Task: estimate the r2SCAN+rVV10//rev-vdW-DF2 result for SiF<sub>2</sub>I(a) → SiF<sub>2</sub>(a) + I(a) on the Si-terminated (110) face of Mo<sub>3</sub>Si (remark: not checked against measurements).
Answer: reaction energy at infinite separation of the adsorbed species 0.18 eV

Task: estimate the HSE06 hybrid DFT result for C on O's site in HfZrO4 in Pc (an ordered alloy, in its lowest form at each charge) (remark: not checked against measurements).
Answer: defect relaxation volume in charge state +3 at E<sub>F</sub> = E<sub>VBM</sub> 7.7 Å^3 and charge-state +3 relaxation volume, Fermi level pinned to the conduction band edge 13.0 Å^3

Q: What does RPBE//rev-vdW-DF2 give for the reaction MoO(OH)Br2* → MoO2Br2* + H* on Si-terminated hexagonal MoSi2(10-11)?
A: The activation energy from the adsorbed reactant is 0.78 eV.

Q: What does LAK + defect scattering theory give for interstitial Hf in Al3Hf in I4/mmm (having pushed one Al off its site, D022 structure) (remark: not checked against measurements; less reliable, as a host atom has left its site)?
A: The direction-averaged residual resistivity per atomic percent in the dilute limit is 18.1 μΩ cm per at.%.

Task: estimate the HSE06-D3(BJ)//r2SCAN+rVV10 result for the etch step (*O)2(*S)SiF + HF(g) → (*O)(*S)SiF2 + *OH (HF breaking the Si-O back bond; S in place of one of the site's O neighbours) on hydroxylated α-cristobalite SiO<sub>2</sub>(101) surface with a single-silanol density of 4.9 OH/nm² (periodic surface cell, 1.63 nm² in area) (remark: r2SCAN+rVV10 missed its lab check on barriers).
Answer: barrier height measured from the adsorbed state 1.73 eV, E<sub>TS</sub> relative to the separated reactants 1.04 eV and energy barrier for the back reaction 0.86 eV

Q: What does one-shot HSE06 on r2SCAN+rVV10 orbitals and geometries give for a free-standing (101)-cut membrane of rutile-structured SnO<sub>2</sub> (P42/mnm) comprising 6 cationic layers (HF uptake: 3 per 27 Å² per face) (remark: not checked against measurements; some molecules are loosely bound and turn easily; sensitive to the arrangement of H)?
A: The ionisation potential shift relative to the clean slab (measured from the bulk valence band maximum, averaged over the two faces) is 1.06 eV.

Q: What does r2SCAN meta-GGA give for an In atom (neighbours O at 2.09, 2.13, 2.20, 2.25, 2.30 and 2.44 Å; nearest metal Zn at 2.88 Å; 3.87 Å from the defect) at an O vacancy (charge +1; the missing O was bonded to 1 In and 3 Zn; nearest metals In at 2.1 Å, Zn at 2.1 Å, Zn at 2.4 Å, Zn at 3.0 Å and Zn at 3.1 Å) in reduced-density amorphous InGaZnO<sub>4</sub> (ρ = 4.75 g cm⁻³) (remark: a learned potential made the glass; it may ionize in a larger cell; this form is never the stable one in HSE06)?
A: The N<sub>s</sub>↑ − N<sub>s</sub>↓ in the atom's PAW sphere is 0.005 electrons, the p component of the local spin magnetization in the PAW sphere is -0.001 electrons and the d-orbital spin population in the atom's PAW sphere is 0.000 electrons.

Q: What does r2SCAN (VASP) give for As_Sb at the ISF on the (111) plane in InSb in F-43m (net charge 0 e) (remark: not checked against measurements; no larger than its uncertainty)?
A: The change in the fault energy per 1% of sites (of the Sb sites, estimated for a dilute random solution) is 0.1 mJ/m².

Q: What does CCSD(T)//ωB97X-D3(BJ) give for gaseous PtOCl2 (name: dichlorooxoplatinum) (remark: not checked against measurements; a ground state's spin is unsure; lacks the spin-orbit correction)?
A: The IE_v is 10.42 eV.

Q: What does r2SCAN+rVV10 give for Janus 2H WSSe monolayer (no substrate) with substitutional C_S (remark: not checked against measurements)?
A: The formation energy when neutral (from graphite and α-S) is 3.77 eV.

Q: What does PBE0-D3(BJ)//ωB97X-D3(BJ) give for the formation of the MoCl<sub>3</sub>⁺/S⁻ ion pair in electron collisions with free MoSCl<sub>3</sub> molecules (remark: not checked against measurements)?
A: The thermochemical threshold at 0 K is 10.86 eV.

Task: estimate the r2SCAN ΔSCF on r2SCAN+rVV10 geometries result for an N atom (in H4NSi2; bonded to 2 Si, and to Ta of the surface) of reacted trisilylamine (split into SiH2 (on N and Ta), 3 × H (on Ta) and H4NSi2 (on N and Ta)) on bare cubic TaN(100), distorted (coverage 0.65 per nm²) (remark: not checked against measurements; the thin slab distorts; the surface is metastable, as it has a lower form; the slab is probably too thin, so it may be 0.4 eV off; other products may be lower).
Answer: shift in N 1s core ionisation energy (binding energy plus adsorbate-free surface work function) relative to nitrogen attached to 3 Si in SiH<sub>3</sub>(NSi<sub>2</sub>H<sub>6</sub>) gas -3.52 eV, nitrogen 1s chemical shift (initial-state part, relative to nitrogen bonded to 3 Si in SiH<sub>3</sub>(NSi<sub>2</sub>H<sub>6</sub>) vapour, after adding the work function of the surface without adsorbates) -0.98 eV and N 1s binding-energy shift due to final-state effects, relative to nitrogen bonded to 3 silicon atoms in gaseous SiH<sub>3</sub>(NSi<sub>2</sub>H<sub>6</sub>), after adding the work function of the surface without adsorbates -2.54 eV